formula & symmetry & case & method & density of states within about 0.2 eV of the Fermi level [states/eV per atom] & energy relative to the unstrained cell [meV/atom] & uniaxial stress, positive in tension [GPa] \\
\hline
LaPd2Ge2 & I4/mmm & +3% uniaxial strain along [100] & DFT-PBEsol & 0.540 & 5.654 & 3.449 \\